First-principles data

DFT (PBE) gives a (100)-oriented surface of Ni₂YGe₂ (I4/mmm) (slab thickness = 8.1 Å) a nearest-neighbor distance averaged over all atoms of 2.456 Å, a slab thickness between the outermost nuclei of 6.662 Å and a minimum interatomic distance of 2.321 Å.
r2SCAN meta-GGA gives a (100)-oriented surface of gamma-phosphorus(V) nitride (Imm2) (slab thickness = 3.9 Å) a nearest-neighbor distance averaged over all atoms of 1.556 Å, a slab thickness between the outermost nuclei of 2.846 Å and a minimum interatomic distance of 1.135 Å.
DFT (PBEsol) gives the (11-20) surface of CaTlScN2 (R3m) (5.1 Å film) a nearest-neighbor distance averaged over all atoms of 2.126 Å, a slab thickness between the outermost nuclei of 4.035 Å and a minimum interatomic distance of 1.915 Å.
r2SCAN meta-GGA predicts that a (100)-oriented surface of orthorhombic ruthenium diboride (slab thickness = 5.7 Å) has a nearest-neighbor distance averaged over all atoms of 1.850 Å, a slab thickness between the outermost nuclei of 4.121 Å and a minimum interatomic distance of 1.700 Å.
PBE+D3(BJ) predicts that an isolated sheet of ordered GaSe₀.₅S₀.₅ (R3m) (N = 2 layers) has a nearest-neighbor distance averaged over all atoms of 2.419 Å, a thickness t measured between outermost atomic centres of 12.60 Å and an average layer-to-layer distance of 7.854 Å.
DFT (PBEsol) gives a (010)-oriented surface of SnHfO₄ (Cmmm) (slab thickness = 6.8 Å) a nearest-neighbor distance averaged over all atoms of 1.997 Å, a slab thickness between the outermost nuclei of 6.425 Å and a minimum interatomic distance of 1.941 Å.
DFT (PBEsol) predicts that a (11-20)-oriented surface of AlTi₃N₄ (P3m1) (slab thickness = 8.0 Å) has a nearest-neighbor distance averaged over all atoms of 1.898 Å, a slab thickness between the outermost nuclei of 6.734 Å and a minimum interatomic distance of 1.805 Å.
DFT (PBE) gives a (10-10)-oriented surface of layered hexagonal aluminium nitride (P6₃/mmc) (slab thickness = 8.6 Å) a nearest-neighbor distance averaged over all atoms of 1.896 Å, a slab thickness between the outermost nuclei of 6.771 Å and a minimum interatomic distance of 1.875 Å.